Calculated properties

Ta$_3$VO$_{10}$ in Pm, +1.6% biaxial strain in (001), no Poisson relaxation
functional: GGA-PBE
remark: doubtful
average electron effective mass: 3.10 m_0

rock-salt zirconium nitride in Fm-3m
functional: GGA-PBE
remark: without LO-TO splitting
highest-frequency Γ mode without LO–TO splitting: 476 cm^-1